Formula & Symmetry & System & Functional & (0/-) acceptor level above the valence band [eV] & (0/-) acceptor level below the conduction band [eV] \\
\hline
Cu2HfTe3 & C2/m & N on Te's site, site 4i at 0.08 0 0.82 & HSE06 & 0.02 & 0.53 \\